[r2SCAN] orthorhombic TiCoGe2 (Pbam, no. 55): modulus of elasticity in shear = 85.7 GPa, E-modulus = 217 GPa, Poisson ratio (ν) = 0.27, D_calc = 7.55 g/cm3, B = 152 GPa, universal anisotropic index = 0.10